Relaxed structures from a DFT study of these cases:
- a 2-atom Zn cluster on bare rutile TiO2(110)
- a single Zn adatom on bare rutile TiO2(110)
- a 3-atom Zn cluster on bare rutile TiO2(110)
- a 4-atom Zn cluster on bare rutile TiO2(110)
- a 5-atom Zn cluster on bare rutile TiO2(110)
- a 6-atom Zn cluster on bare rutile TiO2(110)

They can include metastable forms and reference structures, such as a clean host or a free molecule. Learned potentials proposed many of the starting structures, and made any amorphous part.

A slab (H12O78Ti36Zn4, net moment 0.5 μB), relaxed in r2SCAN+rVV10 with the first 54 atoms held:
130
Lattice="10.9719 0 0 3.3121 10.4601 0 0 0 28.6" pbc="T T F"
H 0.693 0.504 2
H 3.074 2.247 2
H 5.455 3.991 2
H 7.836 5.734 2
H 10.216 7.477 2
H 12.597 9.221 2
H 6.2 1.511 2.433
O 2.484 1.582 2.391
O 4.865 3.325 2.391
H 8.581 3.255 2.433
H 10.962 4.998 2.433
O 7.245 5.068 2.391
H 2.371 6.741 2.433
O 9.626 6.812 2.391
H 4.751 8.485 2.433
O 12.007 8.555 2.391
H 7.132 10.228 2.433
O 3.415 10.298 2.391
O 6.676 0.872 3.001
O 9.057 2.615 3.001
O 11.438 4.358 3.001
O 2.846 6.102 3.001
O 5.227 7.845 3.001
O 7.608 9.588 3.001
Ti 0 0 4.27
Ti 5.486 0 4.27
O 9.032 0.152 4.27
O 4.321 1.591 4.27
Ti 2.381 1.743 4.27
Ti 7.867 1.743 4.27
O 11.413 1.895 4.27
O 6.701 3.335 4.27
Ti 4.761 3.487 4.27
Ti 10.247 3.487 4.27
O 2.821 3.639 4.27
O 9.082 5.078 4.27
Ti 1.656 5.23 4.27
Ti 7.142 5.23 4.27
O 5.202 5.382 4.27
O 11.463 6.822 4.27
Ti 4.037 6.973 4.27
Ti 9.523 6.973 4.27
O 7.583 7.125 4.27
O 2.871 8.565 4.27
Ti 6.417 8.717 4.27
Ti 11.903 8.717 4.27
O 9.964 8.869 4.27
O 5.252 10.308 4.27
O 6.676 0.872 5.538
O 9.057 2.615 5.538
O 11.438 4.358 5.538
O 2.846 6.102 5.538
O 5.227 7.845 5.538
O 7.608 9.588 5.538
O 2.398 1.731 6.314
O 4.776 3.472 6.309
O 7.166 5.222 6.31
O 9.542 6.963 6.314
O 11.921 8.705 6.314
O 3.332 10.45 6.314
Ti 1.21 0.859 7.473
Ti 3.587 2.601 7.469
Ti 5.974 4.345 7.461
Ti 8.357 6.093 7.471
Ti 10.733 7.834 7.473
Ti 13.115 9.575 7.474
O 8.64 0.697 7.554
Ti 6.681 0.851 7.559
O 4.742 1.029 7.58
O 11.019 2.441 7.565
Ti 9.085 2.61 7.56
O 7.121 2.772 7.565
O 2.43 4.186 7.569
O 9.501 4.513 7.581
O 4.809 5.928 7.553
Ti 2.851 6.081 7.559
O 11.883 6.258 7.577
O 7.188 7.67 7.569
Ti 5.255 7.84 7.559
O 3.29 8.003 7.566
O 9.571 9.416 7.565
O 5.671 9.744 7.576
Ti 11.452 4.348 7.753
Ti 7.622 9.578 7.753
O 4.771 3.479 8.844
O 7.158 5.227 8.846
O 2.392 1.737 8.867
O 9.538 6.97 8.868
O 11.911 8.708 8.859
O 3.33 10.459 8.858
O 6.689 0.833 9.545
O 9.099 2.598 9.546
O 2.838 6.091 9.545
O 5.249 7.856 9.545
O 11.455 4.345 9.606
O 7.625 9.575 9.606
Ti 0.039 0.008 10.645
Ti 4.773 3.474 10.623
Ti 7.161 5.223 10.627
Ti 11.895 8.69 10.645
Ti 2.395 1.733 10.657
Ti 7.938 1.655 10.685
Ti 3.995 7.04 10.684
Ti 9.539 6.965 10.658
O 6.695 3.353 10.935
O 5.239 5.341 10.941
O 9.077 0.102 10.966
O 4.313 1.619 10.998
O 11.441 1.85 11.018
O 2.867 3.594 11.004
O 9.069 5.101 10.997
O 11.466 6.846 11.012
O 7.622 7.077 11.004
O 2.858 8.594 10.959
O 10.009 8.835 11.018
O 5.238 10.32 11.012
Ti 5.504 0.011 11.091
Ti 10.243 3.481 11.09
Ti 1.693 5.216 11.091
Ti 6.431 8.686 11.09
O 6.724 0.963 12.111
O 8.966 2.604 12.112
O 2.967 6.093 12.111
O 5.209 7.736 12.112
O 11.453 4.349 12.15
O 7.622 9.58 12.15
Zn 7.248 2.611 13.204
Zn 4.696 6.095 13.204
Zn 5.936 4.326 14.177
Zn 5.302 3.853 16.555

A slab (H12O78Ti36Zn4, net moment 0.5 μB), relaxed in PBEsol with the first 54 atoms held:
130
Lattice="10.9719 0 0 3.3121 10.4601 0 0 0 28.6" pbc="T T F"
H 0.693 0.504 2
H 3.074 2.247 2
H 5.455 3.991 2
H 7.836 5.734 2
H 10.216 7.477 2
H 12.597 9.221 2
H 6.2 1.511 2.433
O 2.484 1.582 2.391
O 4.865 3.325 2.391
H 8.581 3.255 2.433
H 10.962 4.998 2.433
O 7.245 5.068 2.391
H 2.371 6.741 2.433
O 9.626 6.812 2.391
H 4.751 8.485 2.433
O 12.007 8.555 2.391
H 7.132 10.228 2.433
O 3.415 10.298 2.391
O 6.676 0.872 3.001
O 9.057 2.615 3.001
O 11.438 4.358 3.001
O 2.846 6.102 3.001
O 5.227 7.845 3.001
O 7.608 9.588 3.001
Ti 0 0 4.27
Ti 5.486 0 4.27
O 9.032 0.152 4.27
O 4.321 1.591 4.27
Ti 2.381 1.743 4.27
Ti 7.867 1.743 4.27
O 11.413 1.895 4.27
O 6.701 3.335 4.27
Ti 4.761 3.487 4.27
Ti 10.247 3.487 4.27
O 2.821 3.639 4.27
O 9.082 5.078 4.27
Ti 1.656 5.23 4.27
Ti 7.142 5.23 4.27
O 5.202 5.382 4.27
O 11.463 6.822 4.27
Ti 4.037 6.973 4.27
Ti 9.523 6.973 4.27
O 7.583 7.125 4.27
O 2.871 8.565 4.27
Ti 6.417 8.717 4.27
Ti 11.903 8.717 4.27
O 9.964 8.869 4.27
O 5.252 10.308 4.27
O 6.676 0.872 5.538
O 9.057 2.615 5.538
O 11.438 4.358 5.538
O 2.846 6.102 5.538
O 5.227 7.845 5.538
O 7.608 9.588 5.538
O 2.396 1.735 6.313
O 4.78 3.48 6.313
O 7.167 5.223 6.316
O 9.542 6.961 6.317
O 11.923 8.706 6.317
O 3.326 10.445 6.316
Ti 1.207 0.856 7.464
O 4.737 1.033 7.548
Ti 3.59 2.606 7.467
Ti 5.978 4.35 7.464
Ti 8.348 6.11 7.478
Ti 10.729 7.84 7.478
O 9.57 9.416 7.55
Ti 13.098 9.588 7.478
O 8.637 0.7 7.566
Ti 6.688 0.866 7.608
O 11.021 2.444 7.552
O 7.122 2.777 7.567
O 2.43 4.184 7.556
Ti 11.44 4.344 7.553
O 9.504 4.519 7.568
O 4.807 5.928 7.552
Ti 2.869 6.102 7.552
O 11.883 6.258 7.564
O 7.189 7.674 7.566
O 3.287 8.001 7.568
Ti 7.619 9.582 7.609
O 5.667 9.746 7.567
Ti 9.071 2.613 7.669
Ti 5.234 7.838 7.669
O 0.009 0.003 8.863
O 2.398 1.724 8.853
O 4.787 3.474 8.853
O 7.15 5.231 8.862
O 9.537 6.971 8.861
O 11.914 8.712 8.861
O 6.662 0.862 9.542
O 11.44 4.319 9.537
O 2.893 6.095 9.537
O 7.631 9.606 9.542
O 9.074 2.607 9.568
O 5.239 7.834 9.568
Ti 10.969 0.016 10.648
Ti 2.397 1.703 10.636
Ti 4.807 3.467 10.636
Ti 7.14 5.246 10.648
Ti 1.738 5.131 10.67
Ti 9.541 6.938 10.658
Ti 11.944 8.696 10.658
Ti 5.487 0.011 10.847
O 2.87 3.585 10.931
O 11.463 6.832 10.937
O 9.066 0.115 10.996
O 4.311 1.616 11.008
Ti 7.919 1.796 10.961
O 11.47 1.865 11.01
O 6.7 3.362 10.986
O 9.066 5.101 11
O 5.226 5.326 11.01
O 7.618 7.09 10.995
O 2.866 8.596 11
Ti 6.362 8.693 10.961
O 10.005 8.825 11.01
O 5.237 10.326 10.986
Ti 10.287 3.507 11.063
Ti 4.018 6.949 11.063
O 6.707 0.852 12.102
O 9.084 2.601 12.104
O 11.505 4.429 12.092
O 2.77 6.067 12.091
O 5.243 7.824 12.104
O 7.628 9.561 12.102
Zn 12.037 6.05 13.203
Zn 8.531 8.386 13.355
Zn 10.864 10.099 13.361
Zn 10.757 7.795 13.995

A slab (H12O78Ti36Zn4, net moment 0.5 μB), relaxed in rev-vdW-DF2 with the first 54 atoms held:
130
Lattice="10.9719 0 0 3.3121 10.4601 0 0 0 28.6" pbc="T T F"
H 0.693 0.504 2
H 3.074 2.247 2
H 5.455 3.991 2
H 7.836 5.734 2
H 10.216 7.477 2
H 12.597 9.221 2
H 6.2 1.511 2.433
O 2.484 1.582 2.391
O 4.865 3.325 2.391
H 8.581 3.255 2.433
H 10.962 4.998 2.433
O 7.245 5.068 2.391
H 2.371 6.741 2.433
O 9.626 6.812 2.391
H 4.751 8.485 2.433
O 12.007 8.555 2.391
H 7.132 10.228 2.433
O 3.415 10.298 2.391
O 6.676 0.872 3.001
O 9.057 2.615 3.001
O 11.438 4.358 3.001
O 2.846 6.102 3.001
O 5.227 7.845 3.001
O 7.608 9.588 3.001
Ti 0 0 4.27
Ti 5.486 0 4.27
O 9.032 0.152 4.27
O 4.321 1.591 4.27
Ti 2.381 1.743 4.27
Ti 7.867 1.743 4.27
O 11.413 1.895 4.27
O 6.701 3.335 4.27
Ti 4.761 3.487 4.27
Ti 10.247 3.487 4.27
O 2.821 3.639 4.27
O 9.082 5.078 4.27
Ti 1.656 5.23 4.27
Ti 7.142 5.23 4.27
O 5.202 5.382 4.27
O 11.463 6.822 4.27
Ti 4.037 6.973 4.27
Ti 9.523 6.973 4.27
O 7.583 7.125 4.27
O 2.871 8.565 4.27
Ti 6.417 8.717 4.27
Ti 11.903 8.717 4.27
O 9.964 8.869 4.27
O 5.252 10.308 4.27
O 6.676 0.872 5.538
O 9.057 2.615 5.538
O 11.438 4.358 5.538
O 2.846 6.102 5.538
O 5.227 7.845 5.538
O 7.608 9.588 5.538
O 2.398 1.732 6.325
O 4.782 3.477 6.325
O 7.165 5.217 6.326
O 9.542 6.956 6.324
O 11.928 8.704 6.324
O 3.332 10.445 6.327
Ti 1.213 0.854 7.49
Ti 3.594 2.601 7.491
Ti 5.977 4.344 7.49
Ti 8.346 6.102 7.494
Ti 10.732 7.836 7.489
Ti 13.106 9.587 7.494
O 8.64 0.697 7.585
Ti 6.692 0.86 7.646
O 4.739 1.03 7.58
O 11.023 2.442 7.574
O 7.123 2.773 7.598
O 2.431 4.182 7.574
Ti 11.443 4.338 7.573
O 9.505 4.517 7.595
O 4.808 5.925 7.574
Ti 2.872 6.097 7.572
O 11.884 6.257 7.589
O 7.191 7.67 7.585
O 3.288 7.999 7.595
O 9.573 9.412 7.566
Ti 7.623 9.576 7.647
O 5.67 9.744 7.599
Ti 9.073 2.608 7.713
Ti 5.238 7.834 7.714
O 0.008 0.003 8.895
O 2.397 1.729 8.89
O 4.782 3.476 8.89
O 7.149 5.232 8.895
O 9.534 6.976 8.886
O 11.91 8.715 8.886
O 6.674 0.844 9.588
O 9.077 2.595 9.612
O 11.448 4.314 9.579
O 2.896 6.086 9.579
O 5.249 7.827 9.612
O 7.645 9.588 9.588
Ti 0.003 0.007 10.691
Ti 2.401 1.707 10.684
Ti 4.801 3.465 10.684
Ti 1.726 5.146 10.716
Ti 7.146 5.237 10.69
Ti 9.541 6.942 10.684
Ti 11.94 8.698 10.684
Ti 8.811 10.455 10.927
O 9.068 0.109 11.049
Ti 7.917 1.785 11.02
O 6.704 3.354 11.032
O 2.868 3.587 10.994
O 9.075 5.096 11.038
O 11.47 6.823 10.977
O 7.624 7.086 11.049
O 2.867 8.585 11.041
Ti 6.374 8.689 11.021
O 5.244 10.32 11.033
O 4.317 1.607 11.058
O 11.47 1.861 11.066
Ti 10.293 3.5 11.134
O 5.229 5.325 11.065
Ti 4.021 6.943 11.134
O 10.014 8.812 11.083
O 6.712 0.844 12.176
O 9.081 2.596 12.179
O 11.5 4.43 12.168
O 2.77 6.072 12.168
O 5.248 7.824 12.18
O 7.634 9.555 12.176
Zn 12.025 6.063 13.312
Zn 8.419 8.398 13.593
Zn 10.895 10.206 13.59
Zn 10.729 7.835 14.152

A slab (H12O78Ti36Zn4, net moment 0.5 μB), relaxed in PBEsol with the first 54 atoms held:
130
Lattice="10.9719 0 0 3.3121 10.4601 0 0 0 28.6" pbc="T T F"
H 0.693 0.504 2
H 3.074 2.247 2
H 5.455 3.991 2
H 7.836 5.734 2
H 10.216 7.477 2
H 12.597 9.221 2
H 6.2 1.511 2.433
O 2.484 1.582 2.391
O 4.865 3.325 2.391
H 8.581 3.255 2.433
H 10.962 4.998 2.433
O 7.245 5.068 2.391
H 2.371 6.741 2.433
O 9.626 6.812 2.391
H 4.751 8.485 2.433
O 12.007 8.555 2.391
H 7.132 10.228 2.433
O 3.415 10.298 2.391
O 6.676 0.872 3.001
O 9.057 2.615 3.001
O 11.438 4.358 3.001
O 2.846 6.102 3.001
O 5.227 7.845 3.001
O 7.608 9.588 3.001
Ti 0 0 4.27
Ti 5.486 0 4.27
O 9.032 0.152 4.27
O 4.321 1.591 4.27
Ti 2.381 1.743 4.27
Ti 7.867 1.743 4.27
O 11.413 1.895 4.27
O 6.701 3.335 4.27
Ti 4.761 3.487 4.27
Ti 10.247 3.487 4.27
O 2.821 3.639 4.27
O 9.082 5.078 4.27
Ti 1.656 5.23 4.27
Ti 7.142 5.23 4.27
O 5.202 5.382 4.27
O 11.463 6.822 4.27
Ti 4.037 6.973 4.27
Ti 9.523 6.973 4.27
O 7.583 7.125 4.27
O 2.871 8.565 4.27
Ti 6.417 8.717 4.27
Ti 11.903 8.717 4.27
O 9.964 8.869 4.27
O 5.252 10.308 4.27
O 6.676 0.872 5.538
O 9.057 2.615 5.538
O 11.438 4.358 5.538
O 2.846 6.102 5.538
O 5.227 7.845 5.538
O 7.608 9.588 5.538
O 2.399 1.733 6.317
O 4.776 3.473 6.313
O 7.166 5.223 6.313
O 9.542 6.964 6.318
O 11.921 8.706 6.318
O 3.332 10.451 6.318
Ti 1.214 0.856 7.474
Ti 3.591 2.598 7.471
Ti 5.979 4.339 7.463
Ti 8.36 6.089 7.473
Ti 10.737 7.83 7.474
Ti 13.12 9.569 7.476
O 8.639 0.698 7.553
Ti 6.685 0.846 7.561
O 4.741 1.03 7.58
O 11.018 2.443 7.565
Ti 9.088 2.606 7.562
O 7.121 2.773 7.562
O 2.429 4.188 7.569
O 9.5 4.515 7.58
O 4.809 5.93 7.552
Ti 2.854 6.077 7.561
O 11.883 6.26 7.576
O 7.187 7.673 7.569
Ti 5.257 7.836 7.562
O 3.29 8.004 7.563
O 9.57 9.418 7.565
O 5.671 9.746 7.575
Ti 11.454 4.346 7.752
Ti 7.624 9.576 7.752
O 4.772 3.481 8.845
O 7.157 5.227 8.848
O 0.018 -0.001 8.86
O 2.392 1.737 8.868
O 9.538 6.97 8.869
O 11.911 8.709 8.86
O 6.692 0.833 9.545
O 9.099 2.596 9.544
O 2.84 6.094 9.545
O 5.247 7.856 9.544
O 11.454 4.346 9.606
O 7.623 9.576 9.606
Ti 0.04 0.01 10.646
Ti 4.773 3.475 10.625
Ti 7.162 5.225 10.628
Ti 11.893 8.69 10.646
Ti 2.395 1.734 10.656
Ti 7.943 1.653 10.688
Ti 3.992 7.048 10.688
Ti 9.539 6.966 10.657
O 6.695 3.355 10.944
O 5.241 5.34 10.949
O 9.079 0.101 10.975
O 4.312 1.619 11.004
O 11.443 1.85 11.025
O 2.867 3.593 11.009
O 9.07 5.103 11.004
O 11.466 6.847 11.02
O 7.625 7.078 11.009
O 2.857 8.597 10.97
O 10.01 8.835 11.025
O 5.239 10.322 11.02
Ti 5.504 0.013 11.087
Ti 10.244 3.484 11.086
Ti 1.694 5.217 11.086
Ti 6.433 8.688 11.086
O 6.722 0.964 12.108
O 8.969 2.606 12.108
O 11.454 4.35 12.144
O 2.969 6.09 12.108
O 5.212 7.736 12.108
O 7.623 9.58 12.144
Zn 7.244 2.617 13.193
Zn 4.702 6.088 13.192
Zn 5.953 4.338 14.178
Zn 5.562 4.056 16.631

A slab (H12O78Ti36Zn4, net moment 0.6 μB), relaxed in rev-vdW-DF2 with the first 54 atoms held:
130
Lattice="10.9719 0 0 3.3121 10.4601 0 0 0 28.6" pbc="T T F"
H 0.693 0.504 2
H 3.074 2.247 2
H 5.455 3.991 2
H 7.836 5.734 2
H 10.216 7.477 2
H 12.597 9.221 2
H 6.2 1.511 2.433
O 2.484 1.582 2.391
O 4.865 3.325 2.391
H 8.581 3.255 2.433
H 10.962 4.998 2.433
O 7.245 5.068 2.391
H 2.371 6.741 2.433
O 9.626 6.812 2.391
H 4.751 8.485 2.433
O 12.007 8.555 2.391
H 7.132 10.228 2.433
O 3.415 10.298 2.391
O 6.676 0.872 3.001
O 9.057 2.615 3.001
O 11.438 4.358 3.001
O 2.846 6.102 3.001
O 5.227 7.845 3.001
O 7.608 9.588 3.001
Ti 0 0 4.27
Ti 5.486 0 4.27
O 9.032 0.152 4.27
O 4.321 1.591 4.27
Ti 2.381 1.743 4.27
Ti 7.867 1.743 4.27
O 11.413 1.895 4.27
O 6.701 3.335 4.27
Ti 4.761 3.487 4.27
Ti 10.247 3.487 4.27
O 2.821 3.639 4.27
O 9.082 5.078 4.27
Ti 1.656 5.23 4.27
Ti 7.142 5.23 4.27
O 5.202 5.382 4.27
O 11.463 6.822 4.27
Ti 4.037 6.973 4.27
Ti 9.523 6.973 4.27
O 7.583 7.125 4.27
O 2.871 8.565 4.27
Ti 6.417 8.717 4.27
Ti 11.903 8.717 4.27
O 9.964 8.869 4.27
O 5.252 10.308 4.27
O 6.676 0.872 5.538
O 9.057 2.615 5.538
O 11.438 4.358 5.538
O 2.846 6.102 5.538
O 5.227 7.845 5.538
O 7.608 9.588 5.538
O 2.4 1.728 6.329
O 4.777 3.469 6.324
O 7.17 5.221 6.324
O 9.546 6.961 6.329
O 11.923 8.702 6.329
O 3.335 10.448 6.329
Ti 1.207 0.864 7.496
Ti 3.583 2.604 7.492
Ti 5.969 4.353 7.483
Ti 8.356 6.098 7.493
Ti 10.731 7.839 7.496
Ti 13.11 9.583 7.498
O 8.642 0.695 7.574
Ti 6.678 0.856 7.587
O 4.743 1.026 7.607
O 11.022 2.439 7.593
Ti 9.081 2.615 7.588
O 7.122 2.771 7.587
O 2.431 4.183 7.595
O 9.503 4.512 7.607
O 4.811 5.926 7.575
Ti 2.847 6.087 7.586
O 11.884 6.256 7.605
O 7.192 7.669 7.596
Ti 5.251 7.845 7.587
O 3.291 8.001 7.588
O 9.572 9.412 7.593
O 5.674 9.743 7.604
Ti 11.453 4.347 7.802
Ti 7.623 9.578 7.802
O 2.393 1.737 8.903
O 4.773 3.48 8.878
O 7.157 5.226 8.88
O 9.538 6.969 8.904
O 11.914 8.709 8.895
O 3.329 10.457 8.895
O 6.693 0.837 9.587
O 9.096 2.596 9.586
O 2.847 6.088 9.587
O 5.251 7.848 9.586
O 11.458 4.34 9.655
O 7.628 9.57 9.655
Ti 0.036 0.003 10.69
Ti 2.396 1.731 10.7
Ti 7.933 1.665 10.742
Ti 4.776 3.473 10.666
Ti 7.162 5.221 10.669
Ti 4.006 7.027 10.74
Ti 9.542 6.963 10.701
Ti 11.902 8.692 10.69
O 9.076 0.104 11.028
O 6.697 3.352 11.001
O 5.241 5.34 11.01
O 2.863 8.589 11.02
O 4.317 1.616 11.053
O 11.443 1.85 11.072
O 2.868 3.595 11.061
O 9.072 5.098 11.052
O 11.468 6.843 11.065
O 7.622 7.077 11.06
O 10.009 8.835 11.072
O 5.242 10.318 11.065
Ti 5.509 0.008 11.157
Ti 10.248 3.478 11.156
Ti 1.695 5.216 11.157
Ti 6.433 8.686 11.156
O 6.726 0.955 12.185
O 8.976 2.601 12.184
O 11.454 4.348 12.227
O 2.961 6.096 12.185
O 5.209 7.744 12.185
O 7.624 9.579 12.227
Zn 7.278 2.576 13.341
Zn 4.674 6.132 13.341
Zn 5.925 4.317 14.287
Zn 5.102 3.723 16.696

A slab (H12O78Ti36Zn5, net moment 2 μB), relaxed in r2SCAN+rVV10 with the first 54 atoms held:
131
Lattice="10.9719 0 0 3.3121 10.4601 0 0 0 28.6" pbc="T T F"
H 0.693 0.504 2
H 3.074 2.247 2
H 5.455 3.991 2
H 7.836 5.734 2
H 10.216 7.477 2
H 12.597 9.221 2
H 6.2 1.511 2.433
O 2.484 1.582 2.391
O 4.865 3.325 2.391
H 8.581 3.255 2.433
H 10.962 4.998 2.433
O 7.245 5.068 2.391
H 2.371 6.741 2.433
O 9.626 6.812 2.391
H 4.751 8.485 2.433
O 12.007 8.555 2.391
H 7.132 10.228 2.433
O 3.415 10.298 2.391
O 6.676 0.872 3.001
O 9.057 2.615 3.001
O 11.438 4.358 3.001
O 2.846 6.102 3.001
O 5.227 7.845 3.001
O 7.608 9.588 3.001
Ti 0 0 4.27
Ti 5.486 0 4.27
O 9.032 0.152 4.27
O 4.321 1.591 4.27
Ti 2.381 1.743 4.27
Ti 7.867 1.743 4.27
O 11.413 1.895 4.27
O 6.701 3.335 4.27
Ti 4.761 3.487 4.27
Ti 10.247 3.487 4.27
O 2.821 3.639 4.27
O 9.082 5.078 4.27
Ti 1.656 5.23 4.27
Ti 7.142 5.23 4.27
O 5.202 5.382 4.27
O 11.463 6.822 4.27
Ti 4.037 6.973 4.27
Ti 9.523 6.973 4.27
O 7.583 7.125 4.27
O 2.871 8.565 4.27
Ti 6.417 8.717 4.27
Ti 11.903 8.717 4.27
O 9.964 8.869 4.27
O 5.252 10.308 4.27
O 6.676 0.872 5.538
O 9.057 2.615 5.538
O 11.438 4.358 5.538
O 2.846 6.102 5.538
O 5.227 7.845 5.538
O 7.608 9.588 5.538
O 2.391 1.731 6.314
O 4.779 3.476 6.311
O 7.161 5.215 6.311
O 9.546 6.964 6.312
O 11.922 8.707 6.314
O 3.328 10.452 6.316
Ti 1.208 0.844 7.481
Ti 3.574 2.614 7.46
Ti 5.968 4.348 7.474
O 4.809 5.935 7.543
Ti 8.347 6.103 7.462
Ti 10.741 7.836 7.473
Ti 13.108 9.586 7.487
O 8.633 0.706 7.556
Ti 6.674 0.86 7.551
O 4.745 1.026 7.554
O 11.011 2.445 7.559
Ti 9.084 2.613 7.557
O 7.121 2.768 7.567
O 2.422 4.188 7.561
O 9.504 4.508 7.56
Ti 2.859 6.097 7.632
O 11.888 6.252 7.578
O 7.191 7.678 7.553
Ti 5.237 7.829 7.581
O 3.301 7.997 7.563
O 9.569 9.422 7.552
O 5.674 9.738 7.57
Ti 11.448 4.348 7.661
Ti 7.624 9.582 7.661
O 2.4 1.732 8.863
O 4.762 3.489 8.856
O 7.15 5.233 8.855
O 9.537 6.958 8.86
O 11.921 8.704 8.856
O 3.329 10.442 8.866
O 6.649 0.853 9.536
O 9.078 2.635 9.544
O 5.256 7.822 9.549
O 11.452 4.347 9.573
O 2.89 6.099 9.554
O 7.62 9.59 9.563
Ti 2.403 1.718 10.649
Ti 4.74 3.491 10.641
Ti 7.149 5.244 10.64
Ti 9.543 6.944 10.647
Ti 0.009 0.005 10.672
Ti 7.81 1.812 10.674
Ti 11.89 8.71 10.657
O 9.049 0.124 10.918
O 6.677 3.361 10.931
Ti 4.028 6.937 10.913
Ti 6.422 8.681 10.869
Ti 5.526 0.002 11.047
O 4.32 1.625 11.012
O 11.448 1.85 10.997
O 2.847 3.599 10.99
O 9.047 5.086 11.007
Ti 12.574 5.15 10.96
O 5.236 5.343 11.017
O 11.451 6.833 10.979
O 7.613 7.089 10.978
O 2.846 8.583 10.997
O 9.989 8.818 10.984
O 5.25 10.326 10.984
Ti 10.216 3.435 11.079
O 6.77 0.869 12.095
O 9.006 2.511 12.098
O 11.432 4.348 12.114
O 2.838 6.108 12.122
O 5.224 7.885 12.104
O 7.623 9.565 12.126
Zn 8.486 0.829 13.198
Zn 13.039 7.326 13.444
Zn 4.572 9.059 13.624
Zn 6.95 9.528 14.044
Zn 13.25 9.652 13.958

A slab (H12O78Ti36Zn5, net moment 2 μB), relaxed in r2SCAN+rVV10 with the first 54 atoms held:
131
Lattice="10.9719 0 0 3.3121 10.4601 0 0 0 28.6" pbc="T T F"
H 0.693 0.504 2
H 3.074 2.247 2
H 5.455 3.991 2
H 7.836 5.734 2
H 10.216 7.477 2
H 12.597 9.221 2
H 6.2 1.511 2.433
O 2.484 1.582 2.391
O 4.865 3.325 2.391
H 8.581 3.255 2.433
H 10.962 4.998 2.433
O 7.245 5.068 2.391
H 2.371 6.741 2.433
O 9.626 6.812 2.391
H 4.751 8.485 2.433
O 12.007 8.555 2.391
H 7.132 10.228 2.433
O 3.415 10.298 2.391
O 6.676 0.872 3.001
O 9.057 2.615 3.001
O 11.438 4.358 3.001
O 2.846 6.102 3.001
O 5.227 7.845 3.001
O 7.608 9.588 3.001
Ti 0 0 4.27
Ti 5.486 0 4.27
O 9.032 0.152 4.27
O 4.321 1.591 4.27
Ti 2.381 1.743 4.27
Ti 7.867 1.743 4.27
O 11.413 1.895 4.27
O 6.701 3.335 4.27
Ti 4.761 3.487 4.27
Ti 10.247 3.487 4.27
O 2.821 3.639 4.27
O 9.082 5.078 4.27
Ti 1.656 5.23 4.27
Ti 7.142 5.23 4.27
O 5.202 5.382 4.27
O 11.463 6.822 4.27
Ti 4.037 6.973 4.27
Ti 9.523 6.973 4.27
O 7.583 7.125 4.27
O 2.871 8.565 4.27
Ti 6.417 8.717 4.27
Ti 11.903 8.717 4.27
O 9.964 8.869 4.27
O 5.252 10.308 4.27
O 6.676 0.872 5.538
O 9.057 2.615 5.538
O 11.438 4.358 5.538
O 2.846 6.102 5.538
O 5.227 7.845 5.538
O 7.608 9.588 5.538
O 2.398 1.734 6.312
O 4.772 3.474 6.311
O 7.16 5.219 6.309
O 9.543 6.96 6.307
O 11.927 8.708 6.309
O 3.332 10.449 6.312
Ti 1.208 0.866 7.474
Ti 3.585 2.598 7.48
Ti 5.959 4.354 7.462
Ti 8.347 6.096 7.469
O 7.191 7.676 7.547
Ti 10.73 7.847 7.457
Ti 13.121 9.58 7.479
O 8.636 0.704 7.552
Ti 6.692 0.865 7.645
O 4.743 1.021 7.566
O 11.015 2.448 7.557
Ti 9.059 2.602 7.567
O 7.125 2.769 7.551
O 2.421 4.187 7.56
Ti 11.459 4.357 7.552
O 9.502 4.511 7.565
O 4.802 5.931 7.563
O 11.885 6.252 7.555
Ti 5.24 7.835 7.634
O 3.296 7.993 7.577
O 9.571 9.421 7.551
Ti 7.618 9.58 7.583
O 5.68 9.741 7.561
Ti 2.857 6.094 7.658
O 9.534 6.977 8.849
O 2.399 1.73 8.863
O 4.782 3.476 8.858
O 7.143 5.23 8.852
O 11.919 8.702 8.857
O 3.327 10.447 8.854
O 9.034 2.596 9.534
O 11.459 4.38 9.532
O 7.637 9.562 9.545
O 6.689 0.873 9.557
O 2.856 6.085 9.573
O 5.268 7.838 9.552
Ti 4.788 3.46 10.646
Ti 7.124 5.238 10.638
Ti 9.534 6.99 10.635
Ti 11.928 8.689 10.645
Ti 2.392 1.75 10.666
Ti 10.214 3.576 10.687
Ti 14.276 10.457 10.653
O 11.433 1.868 10.915
O 9.059 5.109 10.928
Ti 6.427 8.695 10.911
Ti 8.825 10.44 10.865
O 9.061 0.104 10.985
O 4.323 1.612 10.981
Ti 7.923 1.753 11.034
O 6.705 3.37 11.008
O 2.863 3.597 10.993
O 5.231 5.345 10.985
O 11.432 6.831 11.005
Ti 4.003 6.91 10.956
O 7.619 7.09 11.006
O 2.863 8.576 10.977
O 9.996 8.836 10.972
O 5.231 10.33 10.992
Ti 1.652 5.194 11.065
O 6.696 0.853 12.117
O 9.154 2.613 12.096
O 11.392 4.253 12.082
O 2.849 6.096 12.108
O 5.224 7.856 12.115
O 7.61 9.63 12.1
Zn 10.857 2.541 13.185
Zn 4.45 9.07 13.45
Zn 3.652 0.335 13.625
Zn 6.034 0.807 14.046
Zn 1.365 0.942 13.958
